Simulation summary

| compound | symmetry | case | functional | remark | orientationally averaged effective hole mass (harmonic average) [m_0] |
|---|---|---|---|---|---|
| Sc₂GeO₄ | Fd-3m, No. 227 | - | GGA-PBEsol | - | 1.107 |
| BaTiS₄ | C2/c, No. 15 | -2% biaxial strain in the (100) plane | WC | doubtful | 1.008 |